Calculated properties

Mo3Ta3C4N2 in P2 was studied in optB88-vdW (remark: doubtful: it includes the strain energy of another functional's geometry), where its energy of mixing from TaMoN2 and TaMoC2 in the Pmm2 structure equals -107.0 meV/atom.